Computed values

1. Ga3AlP3As (space group R3m): PBEsol E_f -0.41 eV per atom
2. tin silicide SnSi₄ (space group C2/m): LDA E_f 0.08 eV per atom
3. Sr₄Au₄As₃P (space group Imm2): PBEsol E_f -0.80 eV per atom
4. strontium silver telluride SrAg₂Te₂ (space group P-3m1): HSE06 E_f -0.90 eV per atom
5. sodium lithium aluminum oxide NaLiAl₂O₄ (space group R-3m), periodic 1/1 multilayer: PBEsol E_f -2.73 eV per atom
6. Ir-Zn-Ga compound Ir₂ZnGa (space group P4/mmm): r2SCAN+SOC E_f -0.36 eV per atom
7. copper hafnium arsenide Cu₂HfAs₂ (space group P-3m1): PET-OMat-S (machine-learned potential) E_f -0.39 eV per atom
8. IrTeI (space group P3m1): PET-MAD-S 1.6+D3(BJ) (machine-learned potential) E_f -0.31 eV per atom
9. Ta-Ir-In compound TaIr₂In (space group Fm-3m): HSE06 E_f -0.33 eV per atom
10. CsClF (space group I4/mmm): PBEsol E_f -1.90 eV per atom
11. Ca2N2F (space group C2/c): PBEsol E_f -1.69 eV per atom
12. In2TiH6 (space group C2/m): r2SCAN+rVV10 E_f 0.16 eV per atom
13. Y-Cu-Au compound Y₁₀CuAu (space group I4/mmm): AM05 (remark: doubtful: it includes the strain energy of another functional's geometry) E_f -0.12 eV per atom
14. Pt2CdGa (space group P4/mmm): PBEsol E_f -0.50 eV per atom
15. Zr4Ag4AlGa3 (space group Imm2): HSE06 E_f -0.36 eV per atom
16. Ga₂InNSb₂ (space group Imm2): PBEsol E_f -0.04 eV per atom